Simulation summary

CH3CNCH3(ads) → CH3CNCH2(ads) + H(ads) on Al/Cu-terminated θ-CuAl2(101) by RPBE//rev-vdW-DF2 (remark: not checked against measurements) => reaction energy for separately adsorbed reactants and products 0.62 eV
the reaction SiHF2* → SiHF* + F* on Ir(100) by rev-vdW-DF2 (remark: not checked against measurements) => reaction energy for separately adsorbed reactants and products 0.66 eV